Simulation summary

Formula & System & Method & Remark & Result \\
\hline
elementary step CCCCC* → CCC* + C2* over Al/Cu-terminated CuAl$_2$(101) (θ phase) & - & harmonic transition-state theory on RPBE//rev-vdW-DF2 & the surface itself rearranges & log10 of the forward rate coefficient in s⁻¹ at 200 °C -5.9; log10 of the forward rate coefficient in s⁻¹ at 300 °C -2.6; log10 of the forward rate coefficient in s⁻¹ at 400 °C -0.3; 300 °C reverse rate constant per site at unit coverages, log10(k/s⁻¹) 3.1 \\
the reaction Mo((CH3)3CN)2(N(CH3)2)2* → Mo((CH3)3CN)2(CH3NCH2)(N(CH3)2)* + H* on Mo(321) precovered with 5.4 CH3 per nm² & 1.67 nm² cell & harmonic transition-state theory on optB88-vdW//rev-vdW-DF2 & the same calculation in rev-vdW-DF2 missed its lab check on clean surfaces' barriers; the layer rearranges into a higher form than its reference, and a lower one may exist; an adsorbed state may be short-lived; the barrier may be far too high, as the path may not begin at the reactant's lowest pose; the search may have missed a lower arrangement of the layer; may be too fast, as any rise to the separated fragments isn't counted & log10 of the forward rate coefficient in s⁻¹ at 200 °C -0.3; log10 of the forward rate coefficient in s⁻¹ at 300 °C 1.9; log10 of the forward rate coefficient in s⁻¹ at 400 °C 3.5 \\
decomposition SiFN(CH$_3$)$_2$* → N(CH$_3$)$_2$* + SiF* on Si/Ti-terminated C54-structured TiSi$_2$(131) (axes a < b < c) & - & harmonic transition-state theory on optB88-vdW//rev-vdW-DF2 & the same calculation in rev-vdW-DF2 missed its lab check on barriers & log10 of the forward rate coefficient in s⁻¹ at 200 °C 9.5; log10 of the forward rate coefficient in s⁻¹ at 300 °C 10.2; log10 of the forward rate coefficient in s⁻¹ at 400 °C 10.7; 300 °C reverse rate constant per site at unit coverages, log10(k/s⁻¹) 10.9 \\
the reaction CoCp(CO)2* → Co(CO)2* + (Cp)* on Si-terminated CoSi2(111) precovered with 8.1 H per nm² & 1.49 nm² cell & harmonic transition-state theory on rev-vdW-DF2 & this method missed its lab check on clean surfaces' barriers; the layer has a lower arrangement that the search missed; DFT didn't follow the whole path; may be too fast, as any rise to the separated fragments isn't counted & log10 of the forward rate coefficient in s⁻¹ at 200 °C 6.0; log10 of the forward rate coefficient in s⁻¹ at 300 °C 7.2; log10 of the forward rate coefficient in s⁻¹ at 400 °C 8.0; log10 of the reactive sticking coefficient at 300 °C, neglecting site blocking by the layer -0.1 \\
NH$_3$* + I* → NH$_2$* + HI* on Al/Cu-terminated η2-CuAl(001) (b < c < a setting) & - & harmonic transition-state theory on r2SCAN+rVV10//rev-vdW-DF2 & the same calculation in rev-vdW-DF2 missed its lab check on barriers; a lower minimum lies just before the saddle & common logarithm of the rate constant of the forward reaction in s⁻¹ per site, at 200 °C and unit coverages -6.9; common logarithm of the rate constant of the forward reaction in s⁻¹ per site, at 300 °C and unit coverages -3.2; common logarithm of the rate constant of the forward reaction in s⁻¹ per site, at 400 °C and unit coverages -0.7 \\
AlH$_3$* + NiCl$_2$* → AlH$_3$Cl* + NiCl* step on the (100) surface of NiAl with Al termination & - & harmonic transition-state theory on rev-vdW-DF2 & this method missed its lab check on barriers & common logarithm of the rate constant of the forward reaction in s⁻¹ per site, at 200 °C and unit coverages 7.7; common logarithm of the rate constant of the forward reaction in s⁻¹ per site, at 300 °C and unit coverages 8.7; common logarithm of the rate constant of the forward reaction in s⁻¹ per site, at 400 °C and unit coverages 9.4; 300 °C reverse rate constant per site at unit coverages, log10(k/s⁻¹) 8.5 \\
the reaction Ru(Me-amd)2(CO)2* → Ru(Me-amd)(CO)2* + Me-amd* on Ru(0001) & Me-amd: N,N'-dimethylacetamidinate & harmonic transition-state theory on optB88-vdW//rev-vdW-DF2 & the same calculation in rev-vdW-DF2 missed its lab check on barriers; DFT didn't follow the whole path & log10 of the forward rate coefficient in s⁻¹ at 200 °C 11.4 \\
Al(CH$_2$CHCH$_2$)(CH$_3$)(ads) → Al(CH$_2$CHCH$_2$)(ads) + CH$_3$(ads) on Ni$_2$Al$_3$(10$\bar{1}$1) with Al termination & - & harmonic transition-state theory on RPBE//rev-vdW-DF2 & the barrier may be too low, as DFT didn't follow the whole path & log10 of the forward rate coefficient in s⁻¹ at 200 °C 4.5; log10 of the forward rate coefficient in s⁻¹ at 300 °C 5.8; log10 of the forward rate coefficient in s⁻¹ at 400 °C 6.8; 300 °C reverse rate constant per site at unit coverages, log10(k/s⁻¹) 3.3 \\
elementary step RuCl2(CO)3(ads) + H(ads) → RuCl(CO)3(ads) + HCl(ads) on Al-terminated RuAl(100) at a precoverage of 13.0 H nm⁻² & 1.07 nm² cell & harmonic transition-state theory on RPBE//rev-vdW-DF2 & the layer rearranges into a higher form than its reference, and a lower one may exist; it may split as it lands; only an estimate, as no saddle converged; may be too fast, as any rise to the separated fragments isn't counted & common logarithm of the rate constant of the forward reaction in s⁻¹ per site, at 200 °C and unit coverages -10.3; common logarithm of the rate constant of the forward reaction in s⁻¹ per site, at 300 °C and unit coverages -6.1; common logarithm of the rate constant of the forward reaction in s⁻¹ per site, at 400 °C and unit coverages -3.2 \\
AlI$_3$(a) → AlI$_2$(a) + I(a) on Al-terminated Al$_3$Ta(110) predosed to a coverage of 8.6 Cl atoms/nm² & supercell area of 1.4 nm² & harmonic transition-state theory on r2SCAN+rVV10//rev-vdW-DF2 & the same calculation in rev-vdW-DF2 missed its lab check on clean surfaces' barriers; the surface itself rearranges; the layer rearranges into a lower form than its reference; the layer has a lower arrangement that the search missed; counts from the reactant's rearranged layer; may include a further rebuilding of the surface; may be too fast, as any rise to the separated fragments isn't counted & log10 of the forward rate coefficient in s⁻¹ at 200 °C -2.6; log10 of the forward rate coefficient in s⁻¹ at 300 °C 0.0; log10 of the forward rate coefficient in s⁻¹ at 400 °C 1.9 \\
H$_2$O* dissociation to OH* and H* on the Ir(211) surface at a Cp precoverage of 1.6 nm⁻² & supercell area of 1.82 nm² & harmonic transition-state theory on RPBE//rev-vdW-DF2 & - & log10 of the forward rate coefficient in s⁻¹ at 200 °C 8.4; log10 of the forward rate coefficient in s⁻¹ at 300 °C 9.1; log10 of the forward rate coefficient in s⁻¹ at 400 °C 9.6; 300 °C reverse rate constant per site at unit coverages, log10(k/s⁻¹) 3.2 \\
the reaction CNH2* → CNH* + H* on Mo/Si-terminated tetragonal MoSi2(110) & - & harmonic transition-state theory on RPBE//rev-vdW-DF2 & - & log10 of the forward rate coefficient in s⁻¹ at 200 °C 2.2; log10 of the forward rate coefficient in s⁻¹ at 300 °C 4.1; log10 of the forward rate coefficient in s⁻¹ at 400 °C 5.5; 300 °C reverse rate constant per site at unit coverages, log10(k/s⁻¹) 6.5 \\
SiH$_2$Br_ads → SiH$_2$_ads + Br_ads on silicon-terminated Mo$_5$Si$_3$(110) & - & harmonic transition-state theory on RPBE//rev-vdW-DF2 & - & log10 of the forward rate coefficient in s⁻¹ at 200 °C 3.4; log10 of the forward rate coefficient in s⁻¹ at 300 °C 5.0; log10 of the forward rate coefficient in s⁻¹ at 400 °C 6.2; 300 °C reverse rate constant per site at unit coverages, log10(k/s⁻¹) 3.5 \\
the reaction SiH3N(CH3)2* → SiH2N(CH3)2* + H* on Si-terminated PtSi(011) (axes b < a < c) precovered with 3.8 N(CH3)2 per nm² & 1.58 nm² cell & harmonic transition-state theory on RPBE//rev-vdW-DF2 & may be too fast, as any rise to the separated fragments isn't counted; the reactant is unbound in this method, so this means little & log10 of the forward rate coefficient in s⁻¹ at 200 °C 9.7; log10 of the forward rate coefficient in s⁻¹ at 300 °C 10.2; log10 of the forward rate coefficient in s⁻¹ at 400 °C 10.6 \\
the reaction Si2H6* → SiH3SiH2* + H* on Si-terminated tetragonal WSi2(112) precovered with 9.6 CO per nm² & 1.24 nm² cell & harmonic transition-state theory on r2SCAN+rVV10//rev-vdW-DF2 & the same calculation in rev-vdW-DF2 missed its lab check on clean surfaces' barriers; the surface itself rearranges; the layer rearranges into a lower form than its reference; an adsorbed state may be short-lived; the layer has a lower arrangement that the search missed; counts from the reactant's rearranged layer; the search may have missed a lower arrangement of the layer; may include a further rebuilding of the surface; the layer is metastable & log10 of the forward rate coefficient in s⁻¹ at 200 °C -9.7; log10 of the forward rate coefficient in s⁻¹ at 300 °C -5.9; log10 of the forward rate coefficient in s⁻¹ at 400 °C -3.2 \\
conversion of adsorbed Hf(NH)I$_4$ and adsorbed hydrogen into adsorbed Hf(NH)I$_3$ and adsorbed HI on Hf/N-terminated HfN(100) & - & harmonic transition-state theory on optB88-vdW//rev-vdW-DF2 & the same calculation in rev-vdW-DF2 missed its lab check on barriers; a much lower path may exist; the path's real top is probably higher; only an estimate, as no saddle converged; a reactant or product has no intact minimum & common logarithm of the rate constant of the forward reaction in s⁻¹ per site, at 200 °C and unit coverages -10.3; common logarithm of the rate constant of the forward reaction in s⁻¹ per site, at 300 °C and unit coverages -6.2; common logarithm of the rate constant of the forward reaction in s⁻¹ per site, at 400 °C and unit coverages -3.3 \\